β-Zn3(PO4)2 (P21/c) / r2SCAN+rVV10 / shear modulus 38 GPa / Young's modulus 102 GPa
SrSiN2 (P21/c) / r²SCAN / shear modulus 39 GPa / Young's modulus 104 GPa
CaAs3 (P-1) / r²SCAN / shear modulus 28 GPa / Young's modulus 70 GPa
SrAlSi (P-6m2) / r²SCAN / shear modulus 43 GPa / Young's modulus 102 GPa
Ba10Bi7Nb3O30 (P-1) / r2SCAN+rVV10 / shear modulus 43 GPa / Young's modulus 116 GPa
fcc Y (Fm-3m) / r²SCAN / shear modulus 18 GPa / Young's modulus 46 GPa [lab value: Y (P63/mmc): shear modulus 25.4 GPa (low reliability); Y (hcp, P63/mmc): Young's modulus 66.3 GPa (production-grade metal)]
SrCuP (P63/mmc) / r²SCAN / shear modulus 52 GPa / Young's modulus 125 GPa
Ac2Ag5Zn5 (Pmmm) / r²SCAN / shear modulus 30 GPa / Young's modulus 80 GPa
ZrSn4O10 (P-1) / r²SCAN / shear modulus 97 GPa / Young's modulus 252 GPa
Pd2Ga (Pnma) / r²SCAN / shear modulus 48 GPa / Young's modulus 132 GPa
NaCu2PSe4 (I-42m) / r²SCAN / shear modulus 16 GPa / Young's modulus 43 GPa
CoBe3 (I4/mmm) / r²SCAN / shear modulus 108 GPa / Young's modulus 266 GPa
Hf3BN2 (Cmcm) / r²SCAN / shear modulus 162 GPa / Young's modulus 399 GPa
Mg3Hg2Se5 (I-4m2) / r2SCAN+rVV10 / shear modulus 15 GPa / Young's modulus 41 GPa
Er5Al (P-62m) / r2SCAN+rVV10 / shear modulus 25 GPa / Young's modulus 64 GPa
TaTeS (P21/m) / r2SCAN+rVV10 / shear modulus 22 GPa / Young's modulus 56 GPa